* rutile TiO2 (space group P42/mnm), Cl_{i}: DD-RSH-CAM (remark: the guest may have taken a host atom's site) distance between Cl and its nearest neighbor Ti in the +1 charge state 2.31 Å, distance between Cl and its nearest neighbor Ti in the -1 charge state 2.33 Å
* low-density amorphous InGaZnO4 (5.53 g/cm³), Zn atom (bonded to 4 O at 1.89 to 2.06 Å), defect-free, quenched sample 3: HSE06 on r2SCAN geometries (remark: such values missed their lab check; a learned potential made the glass) C_Q (e²qQ/h) of ⁶⁷Zn -27.6 MHz